Calculations on an N atom (in C2H10HfN3; bonded to 2 H and Hf; one of 2 alike) of the adsorbed product of the step N-Hf(NH2)(NMe2)2* + NH3 → N-Hf(NH2)2(NMe2)* + HNMe2 (earlier: Hf(NMe2)4 binds at N-H and loses NMe2 as HNMe2, then NH3 replaces the grafted group's NMe2 with NH2, releasing HNMe2) on β-Si3N4 (0001) facet functionalized with NH2 at 6.0/nm² and NH at 6.0/nm² (adsorbed at an areal density of 0.67/nm²) with r2SCAN ΔSCF on r2SCAN+rVV10 geometries (remark: its lab check passed, but had no case like this; the product may have lower forms) yield a BE(N 1s) relative to E_vac of the surface prior to adsorption (single-line experimental calibration) of 401.00 eV, a N 1s binding energy shift relative to the substrate peak of 0.58 eV, a ΔBE_initial(N 1s) vs. substrate peak of -0.26 eV and a ΔBE_final(N 1s) vs. substrate peak of 0.84 eV.

With PBEsol ΔSCF on r2SCAN+rVV10 geometries, we obtain for an N atom (in a molecule with no bond to the surface; bonded to 2 C and Si; accepting an H bond from O) of intact adsorbed trimethyl(pyrrolidino)silane on amorphous SiO2 with 4.1 OH groups/nm² (adsorbed at an areal density of 0.69/nm²) (remark: its lab check passed, but had no case like this; one small patch, and a learned potential made the glass; the surface is metastable, as it has a lower form; at best metastable, as a reacted form is lower) a BE(N 1s) relative to E_vac of the surface prior to adsorption (single-line experimental calibration) of 404.37 eV.